Calculated properties

LiCuO$_{2}$ (space group C2/m, No. 12) (at 2.5 gigapascals) was studied in DFT (PBEsol), where its a-axis lattice constant equals 5.630 Å, its b-axis length equals 2.699 Å, its cell parameter along the c axis equals 5.477 Å, its ρ$_{calc}$ equals 4.719 g/cc, its mean nearest-neighbor separation equals 1.889 Å and its minimum distance from Li to its nearest neighbors equals 2.067 Å.